Q: What does r²SCAN on HSE06 geometries give for a C–vacancy defect pair (C_N–v_N) in w-AlN (charge +1, spin 1/2, about Cs symmetry, nucleus: Al with 4 N at 1.87 to 1.91 Å, 2.98 Å from the atom with the most spin, mean of 2 alike) (remark: rough, as it's sensitive to the k-mesh; the isotropic part lacks core polarization)?
A: The a_iso(²⁷Al) is 9.32 MHz and the axial hyperfine coupling constant b of ²⁷Al with A∥ = a + 2b is 0.62 MHz.

Q: What does PBEsol on HSE06 geometries give for Si on Al's site next to interstitial H in α-Al2O3 (space group R-3c) (charge -1, spin 1/2, about C3 symmetry, nucleus: Al with 6 O at 1.84 to 1.98 Å, 3.2 Å from the atom with the most spin, mean of 3 alike) (remark: the isotropic part lacks core polarization)?
A: The a_iso(²⁷Al) is 12.4 MHz and the axial hyperfine coupling constant b of ²⁷Al with A∥ = a + 2b is 0.87 MHz.